According to optB88-vdW//rev-vdW-DF2, N2H4* + Cl* → NH2NH* + HCl* on Mo(110) predosed to 5.3 Cl per nm² (simulation cell of 1.12 nm² in the surface plane) (remark: the same calculation in rev-vdW-DF2 missed its lab check on clean surfaces' barriers; an adsorbed state may be short-lived; the layer rearranges into a higher form than its reference, and a lower one may exist) has a reverse Ea relative to isolated adsorbed products of 0.51 eV.

According to ωB97M-V//ωB97X-D3(BJ), SnH(AsH3)⁻ formation by gas-phase elimination of atomic H from SnH2(AsH3)⁻ (remark: not checked against measurements) has a dissociation energy at 0 K of 2.64 eV.

At the rev-vdW-DF2//r²SCAN+rVV10 level, the ligand transfer F* + TiCl4 → Cl* + TiFCl3, which hands Cl to a top Ga atom (originally bonded to 3 F and 2 O) on fluorinated β-phase Ga2O3(010) with 11.6 F per square nanometre (lateral cell area of 1.37 nm²) (remark: not checked against measurements; the surface is metastable, as it has a lower form) shows an adsorption energy before reaction (negative if bound) of -1.14 eV, a reaction energy ΔE = E(separated products) − E(separated reactants) of -0.59 eV, a reaction energy with products still adsorbed, relative to the separated reactants of -1.47 eV and a desorption energy (E_des) of the gas-phase product of 0.88 eV.

At the optB88-vdW//rev-vdW-DF2 level, IrAl(110), Al/Ir-terminated: cyclo[C(CHCH3)CHCHCHCH]* → cyclo[C(CHCH2)CHCHCHCH]* + H* (remark: not checked against measurements) shows a ΔE of reaction with adsorbates at infinite separation of -0.31 eV.

According to DD-RSH-CAM, a Sn atom occupying a Mo lattice site in 3R-MoS2 has a nearest-neighbor Sn-S distance (charge state 0) of 2.51 Å, a Sn dopant offset from the lattice site at q = 0 of 0.00 Å, a nearest-neighbor Sn-S distance (charge state -1) of 2.50 Å, a Sn dopant offset from the lattice site at q = -1 of 0.00 Å, a nearest-neighbor Sn-S distance (charge state -2) of 2.51 Å and a Sn dopant offset from the lattice site at q = -2 of 0.02 Å.

At the scalar-relativistic Hartree-Fock level, an isolated pair of neutral Ti and Pb atoms (lowest electronic state found, head-on collision, by centre-of-mass energy) (remark: not checked against measurements; lacks spin-orbit coupling, which matters here) shows a r_min(E = 1 eV) of 2.289 Å, a r_min(E = 3 eV) of 2.118 Å, a r_min(E = 10 eV) of 1.819 Å, a r_min(E = 30 eV) of 1.507 Å and a r_min(E = 100 eV) of 1.177 Å.

At the r²SCAN+rVV10 level, atomic H adsorbed on Si(100)-(2×1), with one Br on each dimer atom (coverage 0.85 per nm²) (remark: not checked against measurements; a bond of the surface opens) shows an Ead (negative values indicate attraction to the surface) of -1.24 eV and an adsorption energy referenced to half a gas-phase H2 molecule of 1.09 eV.

According to r2SCAN, the O-site F dopant in low-density a-InGaZnO4 (4.75 g/cc) (site: O, original neighbors: Zn 1.95 Å, Zn 2.00 Å, Zn 2.05 Å, In 2.06 Å, Fermi level: CBM, reference states: ½F2 and ½O2) (remark: a learned potential made the glass; not checked against measurements; one site in one model) has a defect formation energy, q = +1 of -1.33 eV.